[PBEsol on r2SCAN+rVV10 geometries] suspended 6-cation-layer-thick TiO2 membrane cut parallel to the (001) plane of anatase (I41/amd), (2×2) cell, 3 HF(ads)/57 Å² on each side (remark: not checked against measurements; these methods wrongly put other TiO2 phases below rutile): energy relative to bulk rutile (P42/mnm) and isolated HF at 0 K = -150.4 meV per cation, relative energy of the corresponding bulk phase (bulk rutile, P42/mnm, taken as zero) = -63.4 meV per cation